Simulation summary

Ni5S7O [Cm]
functional: GGA-PBEsol
remark: doubtful: the cell and its end members may not have kept one structure
ΔE_mix vs. C2/m Ni5O8 and C2/m Ni5S8: 43.10 meV/atom

Sc4PdGa3 [Pmm2], niobium-on-scandium substitution (NbSc) (next to 7 Ga), on 1 of 16 sublattice sites
functional: GGA-PBEsol
energy of substitution: 0.96 eV

Cd4HgS3Te2 [Cm]
functional: r²SCAN
unit cell dimension a: 7.536 angstrom
length of lattice vector b: 4.351 angstrom
lattice parameter c: 17.99 angstrom

Ga3Al3As2Sb4 [P3m1], tin-on-gallium substitution (SnGa) (site 2 of 3), on 1 of 12 sublattice sites
functional: r²SCAN
unit cell dimension a: 4.258 angstrom
lattice parameter c: 21.02 angstrom
average distance from the dopant site to its 4 nearest neighbors: 2.754 angstrom
volumetric strain based on volume per atom: 1.131 %